Simulation summary

Formula & Space group & System & Functional & Remark & Result \\
\hline
ScPdSn & P-62c & neutral Sn vacancy, 36-atom cell & AM05 & - & density of states within about 0.4 eV of the Fermi energy 0.511 states/eV per atom \\
Ag3MnF7 (010) & Cm, no. 8 & 3.5 Å film & HSE03 & - & largest atomic spin magnetic moment 2.617 μB \\
TaVN (11-20) & P3m1, no. 156 & 4.5 Å film & PET-OMat-S (machine-learned potential) & - & surface energy per unit area 2.67 J m-2 \\
Mg2Ir3Sb (10-10) & P-3m1, no. 164 & 11.5 Å film & GGA-PBEsol & - & surface energy per unit area 1.66 J m-2 \\
La2ZnSi (010) & P2_1/m, no. 11 & 8.2 Å film & r2SCAN+SOC & - & density of states within about 0.2 eV of the Fermi energy 0.935 states/eV per atom \\
CsCl-type iron monoaluminide & - & platinum substituting for aluminum (PtAl), 1 in 16 & TM & doubtful & net spin magnetisation per cell 8.751 μB \\
La2AuIn8 & P4/mmm, no. 123 & barium substituting for lanthanum (BaLa), 1 in 8 & MACE-MPA-0 (machine-learned potential) & - & ΔE_sub 0.81 eV \\
Cr6AlP & Pm-3, no. 200 & bismuth substituting for phosphorus (BiP), 1 in 4 & MS-PBEl & - & density of states within about 0.4 eV of the Fermi energy 0.706 states/eV per atom \\
La4Ni3Bi8 & P-4m2, no. 115 & - & r²SCAN & - & density of states within about 0.4 eV of the Fermi energy 0.635 states/eV per atom \\
MnReAl & I4mm, no. 107 & - & DFT-LDA & doubtful: it includes the strain energy of another functional's geometry & formation energy referenced to the I4/mmm phases of Mn2Al and Re2Al 4.539 meV per atom \\
KCd4As3 & R-3m, no. 166 & - & GGA-PBEsol & - & density of states within about 0.4 eV of the Fermi energy 0.088 states/eV per atom \\
SrMn2F6 (10-11) & P-31m, no. 162 & 10.5 Å film & r²SCAN & - & IP 4.96 eV \\
BaCoSeSO8 & Cm & - & WC & - & net magnetization 0.25 μ_B/atom \\
ScVAu4 & P4/mmm, no. 123 & neutral gold-on-scandium antisite (Au_Sc), 24-atom cell & HSE & - & density of states within about 0.4 eV of the Fermi energy 0.355 states/eV per atom; spin polarization P close to the Fermi level -3.00 %; net spin magnetisation per cell 10.5 μB; largest atomic spin magnetic moment 2.505 μB \\
Co4Ni3 & P63/m & (0001) surface, 9.9 Å film & r²SCAN & - & workfunction 4.98 eV \\
ε-nickel nitride & - & tin substituting for nickel (SnNi), 1 in 18 & r²SCAN & - & unit cell dimension a 4.672 angstrom; unit-cell parameter c 4.255 angstrom; mean distance between the dopant and its 2 nearest neighbours 2.414 angstrom; relative change in volume per atom 5.488 % \\